Simulation summary

a single Pd adatom on clean InP(110) was studied in HSE06+D3(BJ)//r2SCAN+rVV10 (remark: the same calculation in r2SCAN+rVV10 missed its lab check on metal adatoms; the adatom is metastable, as it's lower once it enters or rearranges the surface; it lies within the top layers, so is no ordinary adatom), where its ΔE_ads from the free atom (negative = exothermic) equals -3.261 eV.

Within RPBE, a Zr monomer on Al(110) (remark: the same calculation in r2SCAN+rVV10 missed its lab check on metal adatoms; the adatom is metastable, as it's lower once it enters or rearranges the surface) is found to have a ΔE_ads from the free atom (negative = exothermic) of -5.129 eV.

Within RPBE, an In monomer on Cu(110) (remark: the same calculation in r2SCAN+rVV10 missed its lab check on metal adatoms) is found to have a ΔE_ads from the free atom (negative = exothermic) of -2.446 eV.

a single adsorbed gold atom on (110)-oriented tantalum strained 1.5% in biaxial tension was studied in RPBE (remark: the same calculation in r2SCAN+rVV10 missed its lab check on metal adatoms), where its ΔE_ads from the free atom (negative = exothermic) equals -3.692 eV.

Within RPBE, an adsorbed Al monomer on TiN(111) precovered with one monolayer of F in the positions of the next N atoms (remark: the same calculation in r2SCAN+rVV10 missed its lab check on metal adatoms; the adatom is metastable, as it's lower once it enters or rearranges the surface; an idealized termination) is found to have a ΔE_ads from the free atom (negative = exothermic) of -1.020 eV.

a Ti monomer on Fe(100) was studied in r2SCAN+rVV10 (remark: this method missed its lab check on metal adatoms; functionals disagree on its spin), where its ΔE_ads from the free atom (negative = exothermic) equals -4.555 eV.

a single Al adatom on Rh(111) under 3% of biaxial compression was studied in PBEsol (remark: the same calculation in r2SCAN+rVV10 missed its lab check on metal adatoms), where its ΔE_ads from the free atom (negative = exothermic) equals -4.545 eV.

a Pb monomer on Ti(0001) was studied in PBEsol (remark: the same calculation in r2SCAN+rVV10 missed its lab check on metal adatoms; the program warned about an electronic state), where its ΔE_ads from the free atom (negative = exothermic) equals -4.296 eV.

a Na monomer on Mo(110) was studied in r2SCAN+rVV10 (remark: this method missed its lab check on metal adatoms), where its ΔE_ads from the free atom (negative = exothermic) equals -2.248 eV.

a single In adatom on clean GaN(10-10) was studied in HSE06+D3(BJ)//r2SCAN+rVV10 (remark: the same calculation in r2SCAN+rVV10 missed its lab check on metal adatoms; D3's coefficients switch near this geometry), where its ΔE_ads from the free atom (negative = exothermic) equals -2.293 eV.

Within RPBE, a lone S adatom on W-terminated WC(0001) with nothing else adsorbed (remark: not checked against measurements) is found to have a ΔE_ads from the free atom (negative = exothermic) of -6.049 eV.